Computed values

According to RPBE//r²SCAN+rVV10, the etch reaction SnF4(s) + 4 NH3(g) → Sn(NH2)4(g) + 4 HF(g) of bulk SnF4 crystal [I4/mmm] (remark: only r2SCAN+rVV10 has a lab check's verdict) has an energy change of the overall reaction per etched atom of 2.58 eV. According to ωB97M-V//r²SCAN+rVV10, the reaction Zr* + 4 F* + 4 Hacac(g) → Zr vacancy + Zr(acac)4(g) + 4 HF(g) at a top Zr atom (originally bonded to 6 F; already out on the surface, 6.4 Å from its lattice site) on fluorinated (-111) facet of m-ZrO2 carrying 18.0 F per square nanometre (on a reconstructed surface, cell area 1.33 nm²) (remark: r2SCAN+rVV10 missed its lab check on which materials etch; the surface has many rebuilt forms, and lower ones may exist; the surface is metastable, as it has a lower form) has an energy change of the overall reaction per etched atom of 2.27 eV.